A surface Al atom (bonded to 3 O, and to Cl of the adsorbate; 0.5 Å above the adsorbate-free surface's top heavy atom) beside the adsorbed product of the step HfCl4 → HfCl3* + Cl* on bare (0001) surface of α-Al2O3 (coverage 0.73 × 10¹⁴ cm⁻²) was studied in r²SCAN+rVV10 (remark: the product may have lower forms), where its shortest bond length Al-O equals 1.76 Å, its longest bond length Al-O equals 1.77 Å and its bond length Al-Cl (to the adsorbate) equals 2.12 Å.